Simulation summary

Task: estimate the HSE06 on r2SCAN geometries result for the F-43m phase of GaSb with C-for-Ga substitution at 6.25% of the Ga positions (doping level 1.1×10²¹ cm⁻³) (neutral dopants in a periodic supercell, lattice constants fixed at the undoped r2SCAN+rVV10 values, without SOC) (remark: not checked against measurements; its carriers are neither clearly free nor bound).
Answer: CBM-referenced L-valley energy of the dopant-free host 0.178 eV and energy separation of the Δ valley at 0.81 ΓX from the conduction band edge in the undoped material 0.527 eV

Q: What does r²SCAN give for heavily doped GaSb (F-43m) with 3.12% substitution of Ga by Al ([Al] = 5.5×10²⁰ cm⁻³) (neutral dopants in a periodic supercell, lattice constants fixed at the undoped r2SCAN+rVV10 values, without SOC) (remark: not checked against measurements)?
A: The CBM-referenced L-valley energy of the dopant-free host is 0.194 eV, the doping-induced change in the conduction valley offset EL − Ec is -0.023 eV, the energy separation of the Δ valley at 0.81 ΓX from the conduction band edge in the undoped material is 0.557 eV and the doping-induced change in the Δ-valley energy (k = 0.81 ΓX) relative to the conduction band edge is -0.038 eV.